1. zinc-blende SiGe, point defect Cu(Si), an ordered alloy, net spin 0 μB at charge -1 and 1 μB at charge -2: HISS (remark: the spin is unsure; such values missed their lab check) full width at half maximum of the emission band at 0 K for electron capture at charge -1 0.09 eV, luminescence band width at 0 K for capture of a hole by the defect with charge -2 0.09 eV
2. β-trisilicon tetranitride, C(Si)-C(Si) complex, net spin 1 μB at charge -1 and 0 μB at charge -2, in a metastable form at charge -2: HISS (remark: one charge is never the lowest (negative U); such values missed their lab check) luminescence band width at 0 K for capture of a hole by the defect with charge -2 0.76 eV
3. polar orthorhombic hafnium(IV) oxide (Pca2₁, #29), point defect N(O), on the O site with 4 Hf neighbours at a mean 2.18 Å, net spin 0 μB at charge +5 and 1 μB at charge +4, in a metastable form at charge +4: HISS (remark: it has rearranged away from the named sites; one charge is never the lowest (negative U); an unsure charge correction; a lower structure may be missing; such values missed their lab check) full width at half maximum of the emission band at 0 K for electron capture at charge +5 0.43 eV, luminescence band width at 0 K for capture of a hole by the defect with charge +4 0.49 eV
4. AlN (aluminium nitride), Ca(Al)-V(N) complex, net spin 0 μB at charge +2 and 1 μB at charge +1: DD-r2SCAN (remark: such values missed their lab check) full width at half maximum of the emission band at 0 K for electron capture at charge +2 0.57 eV, luminescence band width at 0 K for capture of a hole by the defect with charge +1 0.54 eV
5. HfZrO₄ (hafnium zirconate) (Pc, #7), Sc(Hf)-V(O) complex, on the O site with 2 Hf + 1 Zr neighbours at a mean 2.11 Å, net spin 1 μB at charge -2 and 0 μB at charge -3, in a metastable form at charge -2: hybrid DFT (HSE06) (remark: the pair isn't bound at some charges; the host also self-traps holes; such values missed their lab check) luminescence band width at 0 K for capture of a hole by the defect with charge -3 0.42 eV
6. baddeleyite (zirconium(IV) oxide), point defect Sb(Zr), net spin 1 μB at charge 0 and 0 μB at charge -1: HISS (remark: one charge is never the lowest (negative U); such values missed their lab check) full width at half maximum of the emission band at 0 K for electron capture at charge 0 0.61 eV
7. InP (indium monophosphide), point defect Pd(In), net spin 3 μB at charge 0 and 2 μB at charge -1: DFT (r2SCAN) (remark: the spin is unsure; such values missed their lab check) full width at half maximum of the emission band at 0 K for electron capture at charge 0 0.12 eV, luminescence band width at 0 K for capture of a hole by the defect with charge -1 0.12 eV
8. 4H-carborundum, F(C)-V(C) complex, on the quasi-cubic site of C and the quasi-cubic site of C, net spin 0 μB at charge +3 and 1 μB at charge +2, in a metastable form at charge +3: hybrid DFT (HSE06) (remark: such values missed their lab check) full width at half maximum of the emission band at 0 K for electron capture at charge +3 0.41 eV
9. GaN (gallium mononitride), In(Ga)-Hᵢ complex, net spin 1 μB at charge 0 and 0 μB at charge -1, in a metastable form at charge 0: HISS (remark: one charge is never the lowest (negative U); the pair isn't bound at some charges; such values missed their lab check) luminescence band width at 0 K for capture of a hole by the defect with charge -1 0.45 eV
10. cubic diamond (carbon), point defect Sc(C), net spin 0 μB at charge +1 and 1 μB at charge 0: DFT (r2SCAN) (remark: the spin is unsure; may be a broken-symmetry spin state; such values missed their lab check) full width at half maximum of the emission band at 0 K for electron capture at charge +1 0.14 eV, luminescence band width at 0 K for capture of a hole by the defect with charge 0 0.11 eV
11. alpha-quartz SiO2 (P3221), C on O's site next to interstitial Li, net spin 0 μB at charge +3 and 1 μB at charge +2: DFT (r2SCAN) (remark: the same atoms are lower as another defect; one charge is never the lowest (negative U); the pair isn't bound at some charges; an unsure charge correction; such values missed their lab check) full width at half maximum of the emission band at 0 K for electron capture at charge +3 0.74 eV
12. alpha-aluminum(III) oxide (R3̄c, #167), point defect C(O), net spin 2 μB at charge 0 and 1 μB at charge -1: DD-r2SCAN (remark: such values missed their lab check) full width at half maximum of the emission band at 0 K for electron capture at charge 0 0.80 eV, luminescence band width at 0 K for capture of a hole by the defect with charge -1 0.79 eV
13. beta-gallium sesquioxide, C(O)-V(O) complex, on the O site with 4 Ga neighbours at a mean 2.01 Å and the O site with 3 Ga neighbours at a mean 1.87 Å, net spin 1 μB at charge +3 and 0 μB at charge +2: hybrid DFT (HSE06) (remark: one charge is never the lowest (negative U); the pair isn't bound at some charges; such values missed their lab check) full width at half maximum of the emission band at 0 K for electron capture at charge +3 0.57 eV